4H-silicon carbide (P6<sub>3</sub>mc), P<sub>C</sub>-P<sub>Si</sub> associate, 4H polytype, charge +1, spin 1/2, on the hexagonal site of C and the quasi-cubic site of Si, about Cs symmetry, nucleus: P with 3 C at 1.79 to 1.80 Å and 1 P at 2.20 Å, part of the defect and with the most spin by PBEsol on HSE06 geometries (remark: this charge is never the stable one) -> ∫(ρ↑ − ρ↓) dV over the atom's Voronoi cell 0.214 electrons
hexagonal lanthana (P-3m1), Y<sub>La</sub>-V<sub>O</sub> associate, charge -1, spin 1/2, on the O site with 6 La at a mean 2.73 Å, about C1 symmetry, nucleus: Y with 6 O at 2.22 to 3.05 Å, part of the defect, 5.19 Å from the atom with the most spin by r2SCAN on HSE06 geometries (remark: this charge is never the stable one; the defect's images may have set the spin's place) -> ∫(ρ↑ − ρ↓) dV over the atom's Voronoi cell 0.075 electrons